- gas-phase reaction MoCp(allyl)(CO)2 + H2 → MoCpH(CO)2 + propene: CCSD(T)//PBE0-D3(BJ) (remark: not checked against measurements; a ground state's spin is unsure) 298 K reaction enthalpy 146.7 kJ mol⁻¹
- Ge dangling bond back-bonded to three Ge atoms near the nitrided GeO2/Ge(001) interface, 0.9 Å from interface 1 on the Ge side: DFT-HSE06 (remark: one site in one model) net magnetic moment (spin only) in charge state 0 1 Bohr magnetons, shortest bond distance from the Ge atom, to a neighboring Ge, charge state 0 2.424 Å, IAO charge of the Ge atom, charge state 0 0.01 e, Hirshfeld spin moment of the Ge atom carrying the most spin, charge state 0 0.50 Bohr magnetons
- cubic IrAl in Pm-3m, cubic, fluorine trapped by the aluminum vacancy, 8 Ir and 6 Al around F, counting Al vacancy formation relative to pure Al, F supplied by HF with loss of H2: PBEsol on rescaled r2SCAN geometries (remark: not checked against measurements; the real crystal is probably full of vacancies, unlike this ideal one) E_sol (no ZPE) 4.26 eV, energy of dissolution (r2SCAN ZPVE included) 4.19 eV
- gas-phase dissociative ionization e⁻ + CoH(chd) → Co(chd)⁺ + H + 2 e⁻, chd: 1,3-cyclohexadiene: PBE0-D3(BJ)//ωB97X-D3(BJ) (remark: not checked against measurements) thermodynamic energy threshold E_thr at 0 K 8.82 eV
- rhombohedral lithium tantalate (LiTaO3) in R3c, rhombohedral, LiNbO3 prototype, uniaxial deformation normal to the (10-10) plane, zero transverse strain: DFT-r2SCAN (remark: not checked against measurements) theoretical strength in uniaxial strain, taken at the first true-stress peak 13.2 GPa, engineering strain corresponding to the ideal tensile strength 9.0 %, ratio of theoretical strength to longitudinal modulus 0.053
- InGaZnO4 (amorphous), Zn atom (bonded to 4 O; 3.17 Å from the defect) at an O vacancy (charge +2; the missing O was bonded to 2 In and 2 Zn; nearest metals Zn at 2.0 Å, In at 2.2 Å, In at 2.5 Å, Zn at 2.6 Å and Ga at 3.1 Å): DFT-r2SCAN (remark: such values missed their lab check; a learned potential made the glass; includes a lasting rearrangement of the glass) QCC C_Q for Zn-67 -32.2 MHz, electric-field-gradient (EFG) asymmetry η 0.63
- aqueous cleavage of the Si-H bond of Si(AsH2)(SiH3)(OH)-H (a cluster model of silicon with arsenic) by HF2⁻, associative attack at 1 molar etchant, with 3 more water molecules included explicitly: r2SCAN-D4/SMD//B3LYP-D4 (remark: this method missed its lab check) G(reactant complex) − G(separated reactants) at 25 °C 11.4 kJ mol⁻¹, first transition-state free energy referenced to the reactants at infinite separation (silicon–fluorine bond formation, 25 °C) 44.0 kJ mol⁻¹, relative Gibbs energy of the intermediate adduct (25 °C, separated reactants taken as zero) 29.3 kJ mol⁻¹, G_rel of the second TS (Si–H bond rupture with H transfer, 25 °C, zero at the isolated reactants) 40.6 kJ mol⁻¹, relative Gibbs energy of the post-reaction complex (25 °C, separated reactants as zero) -72.4 kJ mol⁻¹
- rutile (titania), Zn_Ti, charge 0, atom: O with 1 O at 1.48 Å and 3 Ti at 2.08 to 2.22 Å, 4.3 Å from the defect: DFT-r2SCAN ground-state partial charge on oxygen from Bader analysis -0.69 e, shift in the QTAIM atomic charge of O from its value in the defect-free crystal 0.48 e
- the gas-phase dissociative ionization e⁻ + BH3(PH3) → BH2(PH3)⁺ + H + 2 e⁻: CCSD(T)//ωB97X-D3(BJ) (remark: not checked against measurements) thermodynamic energy threshold E_thr at 0 K 10.54 eV
- gas-phase DEA reaction LuF2 + e⁻ → LuF + F⁻: ωB97M-V//ωB97X-D3(BJ) (remark: not checked against measurements) thermodynamic energy threshold E_thr at 0 K 2.31 eV
- monoclinic (P21/c) HfO2 with Sc on 6.25% of the cation sites and compensating vacancies on 1.56% of the O sites, clamped to the polar phase's (111) plane at 0% biaxial strain, in its own lowest orientation, one quasi-random Hf30Sc2O63 cell: r2SCAN+rVV10 (remark: the monoclinic phase is strongly distorted) average transverse effective charge Z*_T of Sc 3.92 e, average transverse effective charge Z*_T of Hf 5.17 e, average transverse effective charge Z*_T of O -2.58 e
- hydroxylated (-111) surface of monoclinic HfO2 with 2.3 terminal and 2.3 bridging OH groups per nm², surface Hf atom (bonded to 7 O; 2.2 Å below the surface's top heavy atom; one of 3 alike): r2SCAN ΔSCF on r2SCAN+rVV10 geometries (remark: its lab check passed, but had no case like this; its calibration, in a metal, may not carry over; less sure for a transition metal in a compound) Hf 4f7/2 binding energy (referenced to the vacuum level, calibrated to one measured line) 21.59 eV
- bare (110) face of tungsten, reaction Hf(OtBu)4 → C16H35HfO4* + H* (by C-H scission; Hf(OtBu)4 = tetrakis(tert-butoxo)hafnium) at a full inhibitor layer of ethanol (bound by EtOH → C2H5O* + ½ H2; 6.7 per nm²), supercell area of 1.48 nm²: optB88-vdW//r2SCAN+rVV10 (remark: not checked against measurements; a product has no bond to the surface, and might desorb) final-state energy with products adsorbed, relative to reactants at infinite separation 0.89 eV
- (0001)-oriented β-Si3N4 with 6.0 NH2 and 6.0 NH surface species per nm², band of the symmetric N-H stretch of NH2 bonded to Si (2 modes per cell) at the reacting site after the step N-MoF5* + NH3 → N-MoF4(NH2)* + HF (earlier: MoF6 binds at N-H and loses F as HF; one surface proton had also moved), simulation cell of 1.5 nm²: rev-vdW-DF2 (remark: not checked against measurements; the product may have lower forms) infrared intensity per cell for polarization perpendicular to the surface 7.1 km/mol
- hexagonal gallium(III) nitride, Cu_i, charge +1, atom: Ga with 4 N at 1.90 to 2.05 Å and 1 Cu at 2.37 Å, 2.4 Å from the defect: PBEsol ΔSCF on r2SCAN geometries (remark: such values missed their lab check, which had only other elements) binding-energy shift of the Ga 2p photoemission peak from its position in the defect-free material 0.64 eV
- complex formed between HfCl4 and HOSiH2OSiH2OH in the gas phase before they react to yield Hf(OSiH2OSiH2OH)Cl3 and HCl, singlet; second reactant: a molecular model of a pair of neighbouring silanols; surface modeled: silica: ωB97X-D3(BJ) Hf–Cl separation for the bond that undergoes scission in the reaction 2.43 Å, Mayer bond order for the hafnium–chlorine bond that undergoes cleavage in the reaction 0.90, H–O separation for the bond that undergoes scission in the reaction 0.97 Å, Mayer bond order for the hydrogen–oxygen bond that undergoes cleavage in the reaction 0.89, Hf-O bond distance (bond that forms during the reaction) 2.32 Å, Mayer bond order of the Hf–O bond formed in the reaction 0.34